Simulation summary

crystal & symmetry & method & CIELAB lightness & CIE 1976 a* coordinate & b* & metric chroma C*ab \\
\hline
AuBi2 intermetallic & Fm-3m & r2SCAN+rVV10 & 88 & -4 & 2 & 5 \\
MgAu2Al intermetallic & P4/mmm & r2SCAN & 93 & -1 & -1 & 2 \\
PaNiBN & P4/nmm & r2SCAN & 74 & 3 & 3 & 4 \\
SrCa2Pd6PtB2 & R-3m & r2SCAN & 80 & -3 & 6 & 7 \\
ZrCoP & Pnma & r2SCAN & 76 & 2 & 2 & 2 \\
BaZn3Sn3 intermetallic & R-3m & r2SCAN & 79 & 3 & -5 & 6 \\
YPt2GaSi (yttrium platinum gallium silicide) & P4/nmm & r2SCAN & 75 & 2 & 8 & 8 \\
Tm2Au2Sn & P42/mnm & r2SCAN & 83 & -3 & 3 & 4 \\
LaMgSi (lanthanum magnesium silicide) & C2/m & r2SCAN & 77 & 1 & 1 & 1 \\
ScMgGa2 intermetallic & P4/mmm & r2SCAN & 84 & -2 & 0.00 & 2 \\
SrPdPtGa5 intermetallic & Imm2 & r2SCAN & 85 & -1 & 4 & 4 \\
CsRu2As2 (cesium ruthenium arsenide) & I4/mmm & r2SCAN & 70 & -4 & 1 & 4 \\
Sr4Au intermetallic & Pm-3m & r2SCAN & 88 & -3 & 19 & 20 \\
Pd3PtAu2 intermetallic & P4/mmm & r2SCAN & 84 & 1 & 5 & 5 \\
Sc4CuIn3 intermetallic & P4/mmm & r2SCAN & 75 & -2 & 0.00 & 2 \\
MgZrCuZn & F-43m & r2SCAN & 76 & 4 & -3 & 5 \\